Computed values

crystal, space group, system, functional, result, experiment
Cu2InBSe4, I-42m, -, HSE06, calculated band gap 0.83 eV, -
Ag2HgSiSeS3, Cm, (110)-oriented surface, r2SCAN+rVV10, surface energy 0.44 J/m², -
BaGa2O3S, Imm2, -, r²SCAN, formation energy -2.19 eV per atom, -
Co7Ge8NbTe8, P1, -, r²SCAN, formation energy -0.07 eV per atom, -
Sr2Al2SiO7, P21, -, HSE06, calculated least direct gap 6.18 eV, "Sr2Al2SiO7 (tetragonal, P-421m): optical gap = 5.72 eV (powder, host absorption edge, undoped, diffuse reflectance)"
In2GeS4, C2/m, -, r²SCAN, bulk modulus 58 GPa, -
SrCaInN, Cmcm, neutral N vacancy, r²SCAN, change of the net moment by a vacancy 0.00 μB, -
Sc2CrF9, P-3m1, -, r²SCAN, volume 15.4 Å³ per atom, -